First-principles data

Within RPBE-D3(0) on r2SCAN+rVV10 geometries, an isolated P atom on free-standing pristine single-layer 1H-WSe₂ (remark: r2SCAN+rVV10 missed the one such barrier measured; bonds of the sheet break open; partly strain, at r2SCAN+rVV10's lattice constant) is found to have an energy relative to the free atom (at the transition state for passing through) of 1.37 eV. single Sc atom on Se-deficient freestanding monolayer GaSe, one Se atom removed from the top surface was studied in RPBE on r2SCAN+rVV10 geometries (remark: the same calculation in r2SCAN+rVV10 missed its lab check; may not be converged), where its energy relative to the free atom (at the transition state for passing through) equals -1.98 eV and its energy relative to an adatom on the pristine sheet (at the transition state for passing through) equals 0.03 eV. an isolated Ta atom on suspended defect-free single-layer 2H-MoS₂, strained 4% biaxially in tension was studied in r2SCAN+rVV10 (remark: this method missed its lab check; the highest hop lies on one face, not in the crossing), where its energy relative to the free atom (at the transition state for passing through) equals -2.77 eV and its energy relative to bulk Ta (at the transition state for passing through) equals 5.54 eV. single Ga atom on freestanding 1T-HfSe₂ monolayer with two Se vacancies at nearest sites on opposite faces was studied in r2SCAN+rVV10 (remark: this method missed its lab check; may not be converged; the empty opening is metastable), where its energy relative to the free atom (at the transition state for passing through) equals -2.51 eV, its energy relative to bulk Ga (at the transition state for passing through) equals 0.52 eV and its energy relative to an adatom on the pristine sheet (at the transition state for passing through) equals -0.34 eV. Within rev-vdW-DF2 on r2SCAN+rVV10 geometries, one rhenium atom on free-standing monolayer 1H-WSe₂ with oxygen in place of one selenium of the upper face (remark: the same calculation in r2SCAN+rVV10 missed its lab check) is found to have an energy relative to the free atom (at the transition state for passing through) of -1.41 eV and an energy relative to an adatom on the pristine sheet (at the transition state for passing through) of -0.46 eV. Within RPBE-D3(0) on r2SCAN+rVV10 geometries, an isolated F atom on free-standing pristine single-layer 1H-WSe₂ (remark: r2SCAN+rVV10 missed the one such barrier measured; partly strain, at r2SCAN+rVV10's lattice constant) is found to have an energy relative to the free atom (at the transition state for passing through) of 1.77 eV and an energy relative to ½ F2 (at the transition state for passing through) of 2.75 eV. one N atom on free-standing monolayer 1H-WS2 with two S vacancies, one in each face and as close as they can be was studied in rev-vdW-DF2 on r2SCAN+rVV10 geometries (remark: r2SCAN+rVV10 missed the one such barrier measured; bonds of the sheet break open; partly strain, at r2SCAN+rVV10's lattice constant), where its energy relative to the free atom (at the transition state for passing through) equals -6.21 eV, its energy relative to ½ N2 (at the transition state for passing through) equals -1.09 eV and its energy relative to an adatom on the pristine sheet (at the transition state for passing through) equals -4.97 eV.